DFT results

ZrNH [F-43m]; PET-OMAD-S (machine-learned potential); GH 107.5 GPa; aggregate Young's modulus Y (VRH) 272.7 GPa; single-crystal elastic constant C11 346.3 GPa; single-crystal elastic constant C12 121.2 GPa; single-crystal elastic constant C44 104.3 GPa; Poisson's ratio (Voigt–Reuss–Hill average) 0.268
HgHfSe2 [P3m1, no. 156], on the lattice of HfHgS2; WC (remark: doubtful: the gap is so narrow that the bands may be crossed or inverted); calculated Eg (direct) 0.352 eV